Simulation summary

r2SCAN meta-GGA run on TaMo3 (space group Immm), +3% shear strain between [010] and [001] finished: lowest zone-center optical phonon frequency (negative if imaginary) = 164.2 cm-1
DFT (PBEsol) run on Al6PAs5 (space group P-4m2) finished: directionally averaged hole effective mass (harmonic mean) = 0.250 m_0, modulus of rigidity (Hill average) = 40.42 GPa, modulus of elasticity (Hill average) = 102.7 GPa, elastic stiffness constant C11 = 136.7 GPa, elastic stiffness constant C12 = 31.11 GPa
r2SCAN meta-GGA run on GaAl3BP5 (space group R3m), +1% biaxial strain in the (0001) plane finished: strain energy = 2.376 meV atom⁻¹, half-trace of the in-plane stress tensor (compression negative) = 1.997 GPa
M06-SX run on AgCuAl₆ (space group P4/mmm, No. 123) finished: density of states within about 0.2 eV of the Fermi energy = 0.260 states/eV per atom
LDA (VWN) run on Hf4CN (space group Cmmm) finished: density of states within about 0.2 eV of the Fermi energy = 0.513 states/eV per atom
LMBJ run on CaMgSe₂ (space group Cmcm, No. 63) finished: directionally averaged hole effective mass (harmonic mean) = 0.535 m_0
PET-MAD-S 1.6 (machine-learned potential) run on LiAgCl₂ (space group P-4m2, No. 115) (remark: without LO-TO splitting) finished: highest Γ-point phonon frequency = 347 cm-1
rVV10 run on CoFCl (space group P2₁/m, No. 11) finished: cell volume per atom = 17.2 Å3/atom
HSE06+BSE run on Ba₂GaNbO₆ (space group Fm-3m, No. 225), +1.5% (111) biaxial strain finished: Eb (lowest direct exciton) = 0.767 eV, index of refraction at 589 nm (excitons included) = 2.283
HSE12 run on Ba₂RuAlO₆ (space group Fm-3m, No. 225), +3% shear, axes [110] and [001] (remark: not the ground state) finished: highest spin moment of any atom = 1.814 Bohr magnetons, strain energy = 4.821 meV atom⁻¹, shear stress τ = 4.260 GPa
PET-OMAD-S+D3(BJ) (machine-learned potential) run on HgTe (mercuric telluride) (space group F-43m, No. 216), uniaxial strain ∥ [111]: +1% finished: lowest zone-center optical phonon frequency (negative if imaginary) = 118.5 cm-1
r2SCAN meta-GGA run on Rb₆Te₂SeS (space group P3, No. 143) finished: lowest zone-center optical phonon frequency (negative if imaginary) = 50.15 cm-1, average ε∞ = 3.521, polarization-averaged long-wavelength refractive index = 1.876, optical anisotropy Δn (ne − no) = 0.083